DFT results

DSH gives B2PAs (space group P-4m2, No. 115) (-3.6% [100] uniaxial strain) a calculated min. direct gap of 1.597 eV.

B3PW91 gives CdHgSe2 (space group Cm) a calculated min. direct gap of 0.907 eV.

Experimentally, Cu3N (Pm-3m) has a smallest direct gap of 1.79 eV (direct Tauc gap, N-rich film sputtered in pure N2 at 3.5 Pa, surface oxidised, transmission). PBEsol predicts that Cu3N (space group Pm-3m, No. 221) ((110) plane strained biaxially by +1.6%) (remark: doubtful: the gap is so narrow that the bands may be crossed or inverted) has a calculated min. direct gap of 0.588 eV.

HSE06 predicts that Al5P2AsSb2 (space group R3m, No. 160) ((0001) plane strained biaxially by -3%) has a calculated min. direct gap of 1.251 eV, a ΔE vs. the undeformed cell of 22.29 meV/atom and a mean in-plane stress (negative in compression) of -5.075 GPa.

r2SCANh predicts that In4P2AsSb (space group I-4, No. 82) has a calculated min. direct gap of 0.803 eV.

SCAN+rVV10 predicts that AlBN2 (space group P-4m2, No. 115) (-4.5% [100] uniaxial strain, lateral dimensions fixed) has a calculated min. direct gap of 3.319 eV.

HSE06 predicts that In6P5As (space group Pmm2) has a calculated min. direct gap of 1.162 eV.

LDA gives Ba3SSe2 (space group P-3m1, No. 164) (in the Pb3SSe2 lattice) a calculated min. direct gap of 1.299 eV.

MGGAC gives MgScNO (space group P4/mmm, No. 123) (under 10 GPa) a calculated min. direct gap of 1.518 eV.

rMS-RPBEl predicts that Al4AsSb3 (space group Pmm2, No. 25) (in the Ga4AsSb3 lattice) has a calculated min. direct gap of 1.097 eV.

TASK predicts that W2S3Te (space group P3m1, No. 156) (+2% [11-20] uniaxial strain) has a calculated min. direct gap of 0.865 eV.

HSE06+D3(BJ) gives Bi3SbS4Br4 (space group P1, No. 1) ((100) plane strained biaxially by -1.2%) a calculated min. direct gap of 2.318 eV, a ΔE vs. the undeformed cell of 1.518 meV/atom and a mean in-plane stress (negative in compression) of -0.794 GPa.

r2SCAN0 gives Cs3RbAu2P2 (space group Pm, No. 6) a calculated min. direct gap of 2.269 eV.

HSE06 gives MgCdSTe (space group Pmm2, No. 25) a calculated min. direct gap of 1.928 eV.

GW (G₀W₀@HSE06) predicts that HgTl2PbCl4 (space group C2/m, No. 12) ((100) plane strained biaxially by -2%) has a calculated min. direct gap of 3.981 eV.

PBEsol gives alpha-Zn2V2O7 (-1.5% [001] uniaxial strain) a calculated min. direct gap of 2.547 eV.

TASK predicts that FrNa2AsS4 (space group I-42m) has a calculated min. direct gap of 3.108 eV.

HSE06+D3(BJ) gives ZrS2 (space group R-3m, No. 166) a calculated min. direct gap of 2.487 eV.

PBEsol0 gives LaCuO2 (space group Pmma, No. 51) a calculated min. direct gap of 2.711 eV.

HSE06 predicts that Sn2AlTaO6 (space group R-3, No. 148) has a calculated min. direct gap of 2.758 eV, a harmonic mean of the directional hole effective masses of 0.428 m₀, a GH of 86.97 GPa, a Hill Young's modulus EH of 217.0 GPa, a second-order elastic constant C11 of 284.1 GPa and a second-order elastic constant C12 of 92.34 GPa.

r2SCAN gives Mg3Zn3S4Se2 (space group P4mm, No. 99) a calculated min. direct gap of 1.363 eV.

DD-RSH-CAM predicts that PdO2 (space group R-3m, No. 166) has a calculated min. direct gap of 3.677 eV.

DD-PBE0 predicts that ZnSiN2 (space group P3m1, No. 156) has a calculated min. direct gap of 2.124 eV.

TPSSh gives Rb2AcYSe4 (space group P2/m, No. 10) a calculated min. direct gap of 2.888 eV.